- initially bare monoclinic ZrO2(-111), after adsorbing 10.5 HBr per nm², removal of one surface atom as ZrBr4(g), 1.33 nm² cell: HSE06//r2SCAN+rVV10 (remark: not checked against measurements; a rebuilt layer, which a real surface needn't reach; an upper bound) E_rem, lowest value among the sites found, any ligands sourced from the surface 1.15 eV
- Si(111) with a full OH monolayer on the surface Si atoms, after 2.6 nm⁻² of the OH have been replaced by F, removal of one surface atom as SiF(g), cell area 1.15 nm²: HSE06//r2SCAN+rVV10 (remark: not checked against measurements; an upper bound) E_rem, lowest value among the sites found, any ligands sourced from the surface 6.09 eV
- Ge(100)-(2×1), with one OH and one H on each dimer, and every OH on the same side of the row, after replacing 1.6 OH per nm² by F, removal of one surface atom as GeF(g), 1.28 nm² cell: HSE06//r2SCAN+rVV10 (remark: not checked against measurements; an upper bound) E_rem, lowest value among the sites found, any ligands sourced from the surface 4.75 eV
- 7.5 I/nm² adsorbed on the initially bare 4H-SiC (112̄0) surface, removal of one surface atom as SiI(g), cell area 1.07 nm²: r2SCAN+rVV10 (remark: not checked against measurements; an upper bound) E_rem, lowest value among the sites found, any ligands sourced from the surface 7.86 eV
- GaAs(110) surface carrying 13.3 adsorbed chlorine atoms per nm², with no adsorbates beforehand, removal of one surface atom as GaCl3(g), cell area 1.35 nm²: rev-vdW-DF2//r2SCAN+rVV10 (remark: not checked against measurements; a rebuilt layer, which a real surface needn't reach; an upper bound) E_rem, lowest value among the sites found, any ligands sourced from the surface 0.79 eV
- W(110) slab, initially bare, with Br surface coverage of 1.2 atoms per square nanometre, removal of one surface atom as W(g), cell area 0.85 nm²: rev-vdW-DF2//r2SCAN+rVV10 (remark: not checked against measurements; an upper bound) E_rem, lowest value among the sites found, any ligands sourced from the surface 10.12 eV
- bixbyite-type Y₂O₃(111) with 4.6 HBr per nm² adsorbed on the clean surface, removal of one surface atom as YBr3(g), cell area 1.94 nm²: rev-vdW-DF2//r2SCAN+rVV10 (remark: not checked against measurements; a rebuilt layer, which a real surface needn't reach; an upper bound) E_rem, lowest value among the sites found, any ligands sourced from the surface 6.20 eV
- rearranged NH₂/NH-terminated amorphous Si₃N₄ after adsorption of 3.4 HCl/nm², removal of one surface atom as NH3(g), cell area 1.16 nm²: HSE06//r2SCAN+rVV10 (remark: not checked against measurements; a rebuilt layer, which a real surface needn't reach; an upper bound; one patch of a glass that a learned potential made; the starting surface has a lower form) E_rem, lowest value among the sites found, any ligands sourced from the surface 0.97 eV
- Cl-covered diamond(100) at 7.9 Cl atoms/nm², starting from the clean (2×1) symmetric-dimer surface, removal of one surface atom as CCl2(g), cell area 1.01 nm²: HSE06//r2SCAN+rVV10 (remark: not checked against measurements; an upper bound; r2SCAN+rVV10's magnetism here may be an artefact) E_rem, lowest value among the sites found, any ligands sourced from the surface 8.19 eV
- initially bare cubic TaN(100), after adsorbing 10.4 O per nm², removal of one surface atom as TaO2(g), 0.77 nm² cell: RPBE//r2SCAN+rVV10 (remark: not checked against measurements; a lower structure may exist; a rebuilt layer, which a real surface needn't reach; an upper bound; r2SCAN+rVV10's magnetism here may be an artefact; the slab may be too thin; the starting surface has a lower form) E_rem, lowest value among the sites found, any ligands sourced from the surface 6.91 eV
- initially bare amorphous Al2O3, after adsorbing 9.9 HBr per nm², removal of one surface atom as AlBr3(g), 1.11 nm² cell: RPBE//r2SCAN+rVV10 (remark: not checked against measurements; a rebuilt layer, which a real surface needn't reach; an upper bound; one patch of a glass that a learned potential made) E_rem, lowest value among the sites found, any ligands sourced from the surface 0.35 eV
- tetragonal SrTiO₃(001), SrO-ended, hydroxylated and restructured, bearing OH bridged between two Sr as well as lattice OH, with 5.0 OH nm⁻² replaced by Cl, removal of one surface atom as SrCl2(g), cell area 1.21 nm²: HSE06//r2SCAN+rVV10 (remark: not checked against measurements; a rebuilt layer, which a real surface needn't reach; an upper bound) E_rem, lowest value among the sites found, any ligands sourced from the surface 3.18 eV
- O-modified Cl:Si₀.₅Ge₀.₅(100)-(2×1) (13.1 O adsorbed per nm², initially one Cl per dimer atom), removal of one surface atom as GeO(g), cell area 1.23 nm²: RPBE//r2SCAN+rVV10 (remark: not checked against measurements; a rebuilt layer, which a real surface needn't reach; an upper bound; one random arrangement of the alloy) E_rem, lowest value among the sites found, any ligands sourced from the surface 1.75 eV
- Ru(0001) slab, initially bare, with I surface coverage of 5.3 atoms per square nanometre, removal of one surface atom as RuI4(g), cell area 0.76 nm²: RPBE//r2SCAN+rVV10 (remark: not checked against measurements; an upper bound) E_rem, lowest value among the sites found, any ligands sourced from the surface 8.71 eV
- ZrN(100) surface carrying 7.2 adsorbed chlorine atoms per nm², with no adsorbates beforehand, removal of one surface atom as ZrCl4(g), cell area 0.84 nm²: r2SCAN+rVV10 (remark: not checked against measurements; an upper bound) E_rem, lowest value among the sites found, any ligands sourced from the surface 4.88 eV
- InP(110) surface carrying 8.2 adsorbed iodine atoms per nm², with no adsorbates beforehand, removal of one surface atom as InI3(g), cell area 1.47 nm²: HSE06//r2SCAN+rVV10 (remark: not checked against measurements; a rebuilt layer, which a real surface needn't reach; an upper bound) E_rem, lowest value among the sites found, any ligands sourced from the surface 0.16 eV
- Ir(100) slab, initially bare, with O surface coverage of 6.8 atoms per square nanometre, removal of one surface atom as Ir(g), cell area 1.18 nm²: RPBE//r2SCAN+rVV10 (remark: not checked against measurements; an upper bound) E_rem, lowest value among the sites found, any ligands sourced from the surface 7.05 eV
- amorphous Si2N2O with 1.7 NH2, 3.4 OH and 3.4 NH per nm², after adsorbing 6.8 HF per nm², removal of one surface atom as H2O(g), 1.18 nm² cell: RPBE//r2SCAN+rVV10 (remark: not checked against measurements; a rebuilt layer, which a real surface needn't reach; an upper bound; one patch of a glass that a learned potential made; the starting surface has a lower form) E_rem, lowest value among the sites found, any ligands sourced from the surface 0.36 eV